Relaxed structures from a DFT study of W on C's site at the 90° Shockley partial in C (Fd-3m)

They can include metastable forms and reference structures, such as a clean host or a free molecule. Learned potentials proposed many of the starting structures, and made any amorphous part.

The defect in the dipole's cell (C575W, charge -1, net moment 1 μB), relaxed in r2SCAN:
576
Lattice="12.3639 -12.4029 0.0097 13.8274 12.4029 -0.0127 0 0 10.0687" pbc="T T T"
C 12.926 -10.566 0.021
C 14.337 -10.038 0.021
C 9.923 -8.503 0.013
C 14.277 -8.496 0.014
C 11.369 -7.983 0.012
C 15.698 -7.969 0.009
C 6.928 -6.44 0.005
C 11.344 -6.432 0.01
C 15.681 -6.448 0.007
C 12.799 -5.924 0.009
C 12.817 -4.38 0.007
C 17.125 -4.442 0.001
C 18.561 -3.972 0.006
C 14.278 -3.879 0.005
C 5.401 -3.842 0.004
C 9.899 -3.834 0.005
C 22.807 -2.398 0.014
C 9.961 -2.283 0.008
C 14.347 -2.336 0.002
C 2.358 -1.812 0.02
C 11.476 -1.788 0.007
C 24.074 -0.271 -0.002
C 2.197 -0.245 0.038
C 11.629 -0.243 0.017
C 22.604 0.218 0.009
C 0.71 0.267 0.024
C 4.982 0.317 0.049
C 13.114 0.258 0.004
C 13.258 1.804 0.005
C 22.38 1.801 0.01
C 4.835 1.89 0.009
C 9 1.929 0.018
C 14.751 2.309 0.002
C 19.303 2.304 -0.005
C 23.817 2.346 0.005
C 10.434 2.377 0.007
C 10.489 3.901 0.005
C 14.822 3.857 0.002
C 11.936 4.396 0.003
C 16.309 4.363 0.001
C 20.775 4.392 -0.005
C 7.637 5.942 -0.005
C 11.956 5.928 0.004
C 16.321 5.923 0.001
C 9.077 6.438 0.009
C 13.401 6.442 0.002
C 17.79 6.452 0
C 9.068 7.95 0.016
C 13.38 7.986 0.003
C 17.767 8.015 -0.002
C 10.491 8.476 0.004
C 14.819 8.508 0.002
C 14.754 10.056 0.004
C 11.842 10.556 0
C 8.777 0.448 0.174
C 7.275 0.458 0.844
C 6.948 1.943 1.139
C 7.664 -3.805 1.234
C 7.675 -2.228 1.204
C 9.264 -1.736 1.25
C 15.287 0.232 1.244
C 8.329 2.474 1.248
C 5.482 4.453 1.231
C 10.757 -10.575 1.278
C 12.18 -10.046 1.278
C 12.112 -8.5 1.274
C 16.425 -8.474 1.262
C 9.178 -7.972 1.272
C 13.545 -7.983 1.272
C 9.15 -6.418 1.266
C 13.523 -6.443 1.269
C 17.838 -6.448 1.254
C 19.283 -5.962 1.264
C 6.184 -5.925 1.268
C 10.613 -5.907 1.269
C 14.963 -5.936 1.266
C 19.278 -4.464 1.272
C 10.624 -4.354 1.267
C 14.979 -4.407 1.265
C 6.171 -4.339 1.26
C 12.103 -3.856 1.268
C 16.421 -3.921 1.262
C 20.705 -3.946 1.301
C 16.475 -2.399 1.259
C 20.686 -2.424 1.305
C 3.128 -2.318 1.278
C 12.17 -2.312 1.268
C 17.908 -1.939 1.263
C 22.098 -1.896 1.281
C 4.589 -1.759 1.285
C 13.656 -1.811 1.262
C 18.011 -0.435 1.25
C 22.025 -0.371 1.285
C 13.794 -0.266 1.258
C 4.437 -0.198 1.346
C 9.517 -0.188 1.312
C 2.894 0.293 1.308
C 10.974 0.283 1.283
C 24.75 0.256 1.267
C 11.104 1.832 1.269
C 15.454 1.777 1.254
C 2.714 1.855 1.272
C 20.076 2.051 1.258
C 12.57 2.329 1.265
C 16.994 2.265 1.252
C 4.102 2.401 1.262
C 21.599 2.365 1.265
C 17.042 3.834 1.257
C 12.64 3.871 1.262
C 21.557 3.907 1.262
C 8.348 3.958 1.257
C 9.787 4.426 1.261
C 14.108 4.379 1.26
C 18.536 4.357 1.263
C 9.799 5.938 1.265
C 14.127 5.925 1.26
C 18.536 5.936 1.26
C 11.236 6.444 1.262
C 15.588 6.443 1.259
C 11.219 7.972 1.263
C 15.565 7.997 1.26
C 12.644 8.499 1.261
C 17.02 8.532 1.259
C 12.584 10.043 1.26
C 13.999 10.572 1.261
C 13.858 12.144 1.262
W 20.016 0.169 1.476
C 7.372 -0.157 2.318
C 6.207 2.468 2.436
C 12.931 -10.565 2.538
C 14.34 -10.035 2.538
C 9.925 -8.503 2.533
C 14.278 -8.496 2.531
C 11.371 -7.983 2.533
C 15.7 -7.973 2.526
C 15.683 -6.451 2.524
C 6.927 -6.442 2.531
C 11.345 -6.432 2.529
C 17.118 -5.95 2.518
C 8.401 -5.905 2.523
C 12.799 -5.924 2.528
C 12.816 -4.381 2.526
C 17.124 -4.445 2.523
C 8.399 -4.328 2.513
C 18.563 -3.98 2.53
C 14.276 -3.881 2.524
C 5.433 -3.812 2.524
C 9.894 -3.828 2.527
C 18.56 -2.503 2.545
C 22.817 -2.402 2.533
C 9.944 -2.273 2.531
C 14.342 -2.339 2.521
C 5.39 -2.216 2.517
C 15.8 -1.853 2.518
C 2.351 -1.814 2.532
C 11.469 -1.784 2.532
C 7.021 -1.694 2.452
C 15.927 -0.298 2.513
C 24.095 -0.272 2.539
C 2.192 -0.244 2.543
C 11.621 -0.242 2.546
C 17.399 0.142 2.483
C 22.618 0.218 2.516
C 0.718 0.267 2.531
C 13.115 0.259 2.53
C 17.679 1.716 2.514
C 13.26 1.805 2.522
C 22.381 1.802 2.524
C 4.81 1.94 2.528
C 8.968 1.878 2.516
C 14.754 2.308 2.515
C 23.821 2.346 2.524
C 10.419 2.354 2.523
C 10.48 3.891 2.52
C 14.824 3.857 2.516
C 6.204 3.962 2.472
C 11.933 4.389 2.519
C 16.312 4.363 2.515
C 20.778 4.387 2.528
C 7.634 4.451 2.508
C 7.638 5.95 2.517
C 11.953 5.925 2.519
C 16.325 5.927 2.516
C 9.079 6.44 2.524
C 13.4 6.44 2.518
C 17.798 6.458 2.518
C 9.072 7.951 2.535
C 13.38 7.983 2.518
C 17.778 8.032 2.515
C 10.496 8.473 2.525
C 14.818 8.506 2.518
C 14.752 10.054 2.518
C 11.851 10.555 2.522
C 8.824 0.319 2.553
C 19.303 2.287 2.552
C 19.272 3.854 2.556
C 19.931 -1.956 2.689
C 5.031 0.445 2.7
C 19.553 -0.556 3.229
C 6.522 0.453 3.378
C 18.089 -0.481 3.677
C 6.851 1.931 3.671
C 10.761 -10.58 3.798
C 12.182 -10.047 3.797
C 12.113 -8.501 3.793
C 16.424 -8.468 3.79
C 9.169 -7.996 3.792
C 13.546 -7.983 3.791
C 9.142 -6.432 3.785
C 13.523 -6.444 3.787
C 17.842 -6.447 3.774
C 19.284 -5.958 3.786
C 6.181 -5.926 3.787
C 10.609 -5.915 3.786
C 14.964 -5.935 3.784
C 19.288 -4.459 3.795
C 10.621 -4.36 3.784
C 14.979 -4.408 3.784
C 6.17 -4.342 3.781
C 20.727 -3.971 3.817
C 12.102 -3.859 3.784
C 16.421 -3.921 3.782
C 7.659 -3.807 3.771
C 16.462 -2.403 3.785
C 3.119 -2.327 3.784
C 12.171 -2.314 3.785
C 7.667 -2.225 3.753
C 17.88 -1.966 3.782
C 22.093 -1.899 3.786
C 4.557 -1.76 3.781
C 13.655 -1.812 3.781
C 9.225 -1.737 3.81
C 13.792 -0.264 3.784
C 21.972 -0.324 3.771
C 4.289 -0.191 3.844
C 15.273 0.234 3.771
C 2.845 0.287 3.812
C 10.924 0.289 3.818
C 24.776 0.251 3.786
C 11.095 1.832 3.787
C 15.446 1.782 3.773
C 2.711 1.858 3.79
C 12.568 2.327 3.78
C 16.977 2.278 3.765
C 21.607 2.303 3.8
C 4.102 2.417 3.789
C 8.294 2.393 3.758
C 17.034 3.841 3.774
C 8.332 3.92 3.765
C 12.639 3.871 3.778
C 21.536 3.864 3.786
C 5.485 4.449 3.752
C 9.778 4.407 3.775
C 14.107 4.377 3.776
C 18.528 4.369 3.79
C 9.794 5.926 3.779
C 14.127 5.924 3.776
C 18.532 5.941 3.782
C 11.236 6.433 3.777
C 15.587 6.44 3.775
C 11.223 7.959 3.778
C 15.564 7.993 3.775
C 12.649 8.492 3.777
C 17.015 8.527 3.774
C 12.592 10.035 3.777
C 14.008 10.569 3.779
C 13.879 12.142 3.782
C 20.719 -2.475 3.855
C 9.37 -0.193 3.858
C 20.155 1.733 3.854
C 20.507 0.149 4.061
C 6.429 -0.177 4.832
C 14.28 -8.494 5.05
C 15.702 -7.965 5.045
C 6.922 -6.454 5.047
C 11.341 -6.437 5.046
C 15.687 -6.441 5.042
C 8.396 -5.919 5.039
C 12.798 -5.925 5.045
C 17.127 -5.938 5.036
C 12.815 -4.381 5.044
C 17.14 -4.422 5.04
C 8.401 -4.342 5.029
C 14.277 -3.879 5.042
C 5.401 -3.841 5.039
C 9.896 -3.838 5.041
C 22.827 -2.424 5.042
C 5.342 -2.288 5.03
C 9.958 -2.285 5.043
C 14.342 -2.335 5.041
C 11.474 -1.789 5.042
C 15.806 -1.845 5.034
C 6.796 -1.721 4.964
C 15.969 -0.297 5.008
C 24.1 -0.287 5.034
C 17.502 0.172 4.97
C 22.65 0.184 5.012
C 13.11 0.259 5.039
C 17.692 1.729 5.002
C 13.256 1.805 5.038
C 4.836 1.89 5.043
C 14.749 2.311 5.033
C 23.819 2.333 5.048
C 6.209 2.447 4.968
C 10.434 2.376 5.039
C 19.269 3.823 5.042
C 10.489 3.9 5.037
C 14.821 3.857 5.035
C 6.2 3.951 5
C 7.633 4.438 5.022
C 11.937 4.394 5.036
C 16.307 4.362 5.033
C 20.761 4.359 5.039
C 7.639 5.938 5.029
C 11.957 5.926 5.037
C 16.321 5.923 5.035
C 9.083 6.427 5.042
C 13.402 6.44 5.036
C 17.789 6.452 5.037
C 13.383 7.982 5.036
C 17.766 8.016 5.034
C 10.503 8.458 5.035
C 14.821 8.506 5.036
C 14.757 10.053 5.038
C 11.858 10.542 5.034
C 12.932 -10.566 5.059
C 14.341 -10.036 5.057
C 9.917 -8.517 5.052
C 11.367 -7.989 5.051
C 18.59 -3.94 5.051
C 18.621 -2.415 5.061
C 2.361 -1.812 5.055
C 2.202 -0.245 5.076
C 11.626 -0.243 5.052
C 0.722 0.266 5.064
C 4.982 0.317 5.083
C 22.382 1.764 5.052
C 9 1.928 5.051
C 19.262 2.234 5.052
C 9.078 7.932 5.054
C 20.079 -1.952 5.15
C 8.776 0.447 5.208
C 20.434 -0.458 5.472
C 7.275 0.458 5.878
C 7.674 -2.229 6.239
C 21.91 -0.451 6.161
C 6.949 1.942 6.174
C 10.758 -10.584 6.313
C 12.181 -10.05 6.314
C 12.111 -8.503 6.308
C 16.426 -8.474 6.297
C 9.152 -8.021 6.306
C 13.546 -7.982 6.307
C 9.131 -6.444 6.301
C 13.524 -6.441 6.303
C 17.84 -6.448 6.287
C 19.284 -5.968 6.296
C 6.181 -5.93 6.303
C 10.603 -5.922 6.304
C 14.968 -5.93 6.3
C 19.288 -4.472 6.305
C 10.617 -4.362 6.302
C 14.986 -4.397 6.298
C 6.17 -4.34 6.294
C 20.723 -3.988 6.337
C 12.099 -3.86 6.302
C 16.436 -3.904 6.296
C 7.662 -3.808 6.269
C 16.49 -2.367 6.292
C 3.128 -2.318 6.313
C 12.166 -2.313 6.303
C 22.119 -1.953 6.305
C 17.94 -1.895 6.295
C 4.589 -1.758 6.32
C 13.652 -1.811 6.298
C 9.262 -1.737 6.284
C 13.789 -0.265 6.292
C 18.072 -0.332 6.252
C 9.516 -0.189 6.346
C 15.282 0.236 6.277
C 24.749 0.245 6.298
C 2.896 0.293 6.345
C 10.972 0.283 6.318
C 19.899 1.699 6.349
C 11.104 1.832 6.303
C 15.448 1.781 6.287
C 2.716 1.854 6.308
C 21.546 2.219 6.305
C 12.569 2.329 6.299
C 16.98 2.272 6.286
C 4.103 2.401 6.296
C 8.33 2.472 6.282
C 17.035 3.834 6.29
C 21.498 3.823 6.296
C 12.64 3.871 6.296
C 8.35 3.955 6.291
C 18.531 4.346 6.3
C 9.789 4.42 6.295
C 14.107 4.379 6.295
C 5.482 4.452 6.265
C 9.803 5.926 6.298
C 14.127 5.925 6.295
C 18.534 5.932 6.294
C 11.239 6.437 6.297
C 15.587 6.442 6.294
C 11.225 7.963 6.298
C 15.565 7.996 6.295
C 12.649 8.492 6.296
C 17.019 8.533 6.294
C 12.59 10.033 6.295
C 14.003 10.568 6.297
C 13.86 12.139 6.3
C 20.719 -2.497 6.371
C 4.438 -0.198 6.382
C 19.531 0.15 6.45
C 7.371 -0.157 7.352
C 17.12 -5.949 7.549
C 8.396 -4.333 7.545
C 15.805 -1.842 7.547
C 7.021 -1.694 7.486
C 15.936 -0.29 7.536
C 24.045 -0.289 7.533
C 17.399 0.177 7.51
C 22.522 0.196 7.506
C 22.352 1.764 7.542
C 23.806 2.326 7.549
C 6.208 2.466 7.47
C 6.204 3.959 7.506
C 7.634 4.446 7.541
C 7.639 5.941 7.55
C 17.796 6.461 7.549
C 17.776 8.034 7.548
C 12.93 -10.567 7.572
C 14.339 -10.036 7.573
C 9.912 -8.522 7.563
C 14.279 -8.496 7.565
C 11.364 -7.992 7.564
C 15.701 -7.973 7.56
C 6.921 -6.454 7.559
C 11.34 -6.439 7.561
C 15.684 -6.449 7.557
C 8.394 -5.916 7.554
C 12.797 -5.926 7.56
C 12.816 -4.382 7.559
C 17.129 -4.44 7.552
C 18.568 -3.979 7.552
C 14.278 -3.878 7.556
C 5.432 -3.811 7.557
C 9.891 -3.832 7.56
C 18.582 -2.494 7.553
C 22.823 -2.409 7.57
C 9.942 -2.275 7.565
C 14.344 -2.335 7.553
C 5.39 -2.216 7.551
C 19.972 -1.973 7.625
C 2.35 -1.814 7.568
C 11.467 -1.785 7.566
C 2.191 -0.245 7.579
C 11.62 -0.242 7.58
C 0.713 0.265 7.566
C 8.823 0.319 7.588
C 13.114 0.26 7.565
C 17.661 1.733 7.568
C 13.259 1.805 7.557
C 4.811 1.939 7.562
C 8.968 1.877 7.551
C 19.254 2.241 7.597
C 14.753 2.31 7.552
C 10.419 2.353 7.559
C 19.264 3.826 7.571
C 10.481 3.889 7.556
C 14.823 3.858 7.552
C 11.933 4.389 7.556
C 16.309 4.363 7.551
C 20.76 4.358 7.554
C 11.954 5.923 7.556
C 16.323 5.927 7.551
C 9.085 6.422 7.558
C 13.4 6.439 7.555
C 9.08 7.919 7.567
C 13.38 7.982 7.555
C 10.499 8.462 7.561
C 14.818 8.505 7.553
C 14.751 10.052 7.554
C 11.849 10.547 7.552
C 5.031 0.444 7.735
C 19.672 -0.471 7.817
C 6.522 0.453 8.412
C 18.126 -0.467 8.654
C 6.851 1.931 8.706
C 10.747 -10.582 8.824
C 12.175 -10.051 8.827
C 12.109 -8.503 8.824
C 16.423 -8.47 8.823
C 9.166 -7.998 8.819
C 13.544 -7.984 8.822
C 17.839 -6.452 8.805
C 9.141 -6.432 8.815
C 13.522 -6.444 8.819
C 19.281 -5.965 8.815
C 6.181 -5.924 8.815
C 10.608 -5.916 8.818
C 14.964 -5.935 8.816
C 19.281 -4.472 8.818
C 10.621 -4.36 8.817
C 14.981 -4.405 8.814
C 6.17 -4.341 8.812
C 20.723 -3.989 8.824
C 12.103 -3.859 8.817
C 16.424 -3.919 8.809
C 7.659 -3.806 8.803
C 20.701 -2.506 8.829
C 16.474 -2.392 8.803
C 3.118 -2.327 8.819
C 12.172 -2.314 8.818
C 7.667 -2.225 8.786
C 17.906 -1.955 8.786
C 22.074 -1.897 8.82
C 4.557 -1.76 8.816
C 13.658 -1.811 8.813
C 9.225 -1.737 8.844
C 13.796 -0.264 8.815
C 21.938 -0.319 8.794
C 15.279 0.235 8.802
C 20.487 0.153 8.84
C 2.843 0.287 8.846
C 24.733 0.252 8.806
C 20.133 1.738 8.843
C 11.095 1.832 8.822
C 15.446 1.783 8.814
C 2.71 1.857 8.824
C 12.568 2.327 8.816
C 16.975 2.278 8.817
C 21.593 2.302 8.815
C 4.101 2.416 8.823
C 8.294 2.392 8.793
C 17.033 3.843 8.812
C 8.331 3.92 8.801
C 12.639 3.871 8.814
C 21.532 3.864 8.809
C 5.484 4.446 8.785
C 9.778 4.406 8.813
C 14.107 4.377 8.812
C 18.526 4.379 8.808
C 9.795 5.924 8.817
C 14.127 5.924 8.812
C 18.53 5.945 8.804
C 11.235 6.435 8.815
C 15.586 6.44 8.811
C 11.22 7.964 8.817
C 15.563 7.994 8.81
C 12.645 8.495 8.814
C 17.015 8.527 8.808
C 12.586 10.041 8.814
C 14.001 10.571 8.813
C 13.858 12.141 8.807
C 4.288 -0.192 8.878
C 9.37 -0.192 8.892
C 10.924 0.29 8.853
C 6.429 -0.177 9.867
C 6.797 -1.721 9.998
C 19.999 -0.61 9.951
C 15.976 -0.299 10.034
C 17.518 0.157 10.026
C 6.209 2.448 10.003
C 19.27 3.867 10.044
C 6.199 3.951 10.035
C 8.403 -5.907 10.07
C 17.118 -5.949 10.067
C 8.404 -4.337 10.061
C 18.574 -2.482 10.066
C 5.342 -2.288 10.064
C 19.989 -2.03 10.053
C 15.814 -1.849 10.063
C 17.712 1.723 10.06
C 7.632 4.441 10.057
